Computed values

| Crystal | System | Theory | Remark | ²⁷Al nuclear quadrupole coupling constant (NQCC) [MHz] | Atomic spin population (Voronoi partitioning) [electrons] |
|---|---|---|---|---|---|
| α-alumina | Ta_{i}, charge -1, spin 1, about C1 symmetry, nucleus: Al with 6 O at 1.82 to 1.98 Å, 5.03 Å from the atom with the most spin | r²SCAN on HSE06 geometries | this charge is never the stable one; the ground state is unsure | -4.01 | 0.005 |